[r2SCAN on r2SCAN+rVV10 geometries] substrate-free Hf0.5Zr0.5O2 film 6 cation layers thick, cut parallel to the (101) plane of the tetragonal P42/nmc crystal, indexed on a 3.6 × 3.6 × 5.2 Å cell, Hf and Zr in alternate planes, bare, doped with 1 Sr for Hf and 1 O vacancy per 45 Å² cell, dopants in the outermost cation layer (remark: not checked against measurements; the doped film is only metastable): solution energy (taking up rock-salt SrO and giving off monoclinic HfO2) = -1.972 eV per Sr, change on doping in the vacuum-level step (face near the dopants minus far face) = -0.26 eV
[one-shot HSE06 on r2SCAN+rVV10 orbitals and geometries] free-standing (100) slab of polar orthorhombic (Pca21) ZrO2 with 6 cation layers, polar axis c, 1×2 cell, bare, doped with 1 Sr for Zr and 1 O vacancy per 51 Å² cell, dopants in the middle layers (remark: not checked against measurements; the doped film is only metastable): solution energy (taking up rock-salt SrO and giving off monoclinic ZrO2) = 1.183 eV per Sr